Task: estimate the r2SCAN result for half-Heusler AlLiSi.
Answer: density 1.99 g/cm³, energy above competing phases -102 meV/atom and cohesive energy 3.53 eV/atom